Computed values

Q: What does r2SCAN+rVV10 give for a single Cu adatom at a close-packed step, with In in every second site of its edge, of Cu(100) (remark: this method missed its lab check on metal adatoms; the added element's arrangement is assumed; one such structure, met by chance)?
A: The ΔE_ads relative to the free atom, after incorporation into or rearrangement of the surface is -4.072 eV.

Task: estimate the r2SCAN+rVV10 result for a single W adatom on a single pseudomorphic layer of Ag on Ru(0001) (remark: this method missed its lab check on metal adatoms; the added element's arrangement is assumed; one such structure, met by chance).
Answer: ΔE_ads relative to the free atom, after incorporation into or rearrangement of the surface -5.460 eV